DFT results

crystal	case	method	remark	projection of the mid-slab polar displacement onto its bulk direction, normalized by the bulk magnitude [%]	in-plane cation–anion polar displacement magnitude δ∥ at the film center [Å]	relative cation–anion displacement at the centre of the film (positive for cations shifted towards the positive surface) [Å]
freestanding (011)-oriented Hf₀.₅Zr₀.₅O₂ thin film 8 cation layers thick, cut from the ferroelectric orthorhombic Pca2_1 phase	polar axis c, Hf and Zr in alternate planes, 1×2 cell, with 3 × (OH⁻ added on the positive face and H⁺ added on the negative face) per 75 Å² cell	r²SCAN+rVV10	not checked against measurements; it may have no barrier to the lower form; only metastable	160	0.331	0.321
(0001)-cut slab of B4 (wurtzite, P63mc) AlN with 2 cationic layers and vacuum on both sides	2×2 cell, with 3 × (OH⁻ added on the positive face and H⁺ added on the negative face) per 33 Å² cell	r²SCAN+rVV10	not checked against measurements; it may have no barrier to the lower form; only metastable	103	0.017	0.604